Simulation summary

Pd₃Pb₂S₂ (Imma, No. 74), temperature: 800 / PET-MAD, by classical dynamics at 300 K / linear thermal expansion at 300 K in dynamics under a universal potential 16.9 10⁻⁶/K
KOH·2H₂O (P4mm, No. 99), temperature: 400 / PET-MAD, by classical dynamics at 300 K / linear thermal expansion at 300 K in dynamics under a universal potential 88.2 10⁻⁶/K
ThTi₂Si₂C (P4/mmm, No. 123), temperature: 1600 / PET-MAD, by classical dynamics at 300 K / linear thermal expansion at 300 K in dynamics under a universal potential 10.0 10⁻⁶/K
KMnO4 (Pnma), temperature: 800 / PET-MAD, by classical dynamics at 300 K / linear thermal expansion at 300 K in dynamics under a universal potential 53.9 10⁻⁶/K
LiGaSi₂O₆ (C2, No. 5), temperature: 800 / PET-MAD, by classical dynamics at 300 K / linear thermal expansion at 300 K in dynamics under a universal potential 0.0 10⁻⁶/K
Hf₂Co₃Si (P6₃/mmc, No. 194), temperature: 1600 / PET-MAD, by classical dynamics at 300 K / linear thermal expansion at 300 K in dynamics under a universal potential 9.1 10⁻⁶/K
Y₄Ni₄Si₇ (Cmcm, No. 63), temperature: 1600 / PET-MAD, by classical dynamics at 300 K / linear thermal expansion at 300 K in dynamics under a universal potential 11.5 10⁻⁶/K
Rb₃GdF₆ (I4/m, No. 87), temperature: 1200 / PET-OMat, by classical dynamics at 300 K / linear thermal expansion at 300 K in dynamics under a universal potential 31.0 10⁻⁶/K
Th₂PaO₆ (P3̄m1, No. 164), temperature: 2400 / PET-OMat, by classical dynamics at 300 K / linear thermal expansion at 300 K in dynamics under a universal potential 11.1 10⁻⁶/K
ThIr₂Si₂ (I4/mmm, No. 139), temperature: 1600 / PET-MAD, by classical dynamics at 300 K / linear thermal expansion at 300 K in dynamics under a universal potential 8.0 10⁻⁶/K
Ir2BeAl (P4/mmm), temperature: 1600 / PET-MAD, by classical dynamics at 300 K / linear thermal expansion at 300 K in dynamics under a universal potential 9.1 10⁻⁶/K